PF5 adsorbed on hydroxylated α-cristobalite SiO2(101) with 4.9 single Si–OH groups per nm², coverage 0.61 per nm², reacted: split into POHF4 (with OH from the surface, unbound) and F (on Si), 1 P-F bond opened; RPBE-D3//r2SCAN+rVV10 (remark: the same calculation in r2SCAN+rVV10 missed its lab check; other products may be lower); reactive adsorption energy from the gas (negative if exothermic) -0.97 eV
trifluoroacetylacetone (enol) adsorbed on hydroxylated monoclinic HfO2(-111), with 2.3 terminal OH and 2.3 bridging OH per nm², coverage 0.76 per nm², reacted: split into C5H4O2F3 (on Hf) and H (on O), 1 O-H bond opened; RPBE-D3//r2SCAN+rVV10 (remark: not checked against measurements; other products may be lower); reactive adsorption energy from the gas (negative if exothermic) -1.59 eV
Cl2 on clean Si(100)-p(2×2) with buckled dimers, coverage 0.85 per nm², reacted: split into 2 × Cl (on Si), 1 Cl-Cl bond opened; r2SCAN+rVV10 (remark: this method missed its lab check); reactive adsorption energy from the gas (negative if exothermic) -5.67 eV
SiMe2Cl2 adsorbed on amorphous Al2O3 with 7.2 OH per nm², coverage 0.90 per nm², reacted: split into SiC2H6Cl (on O) and Cl (unbound), 1 Si-Cl bond opened; r2SCAN+rVV10 (remark: not checked against measurements; one small patch, and a learned potential made the glass; the surface is metastable, as it has a lower form; other products may be lower); reactive adsorption energy from the gas (negative if exothermic) -1.46 eV
adsorbed XeF2 on hydroxylated anatase-TiO2(001), 4.7 terminal OH/nm², coverage 0.78 per nm², reacted: split into Xe (unbound) and 2 × F (on Ti), 2 Xe-F bonds opened; HSE06-D3//r2SCAN+rVV10 (remark: not checked against measurements; the real surface's reconstruction is left out; other products may be lower); reactive adsorption energy from the gas (negative if exothermic) -1.83 eV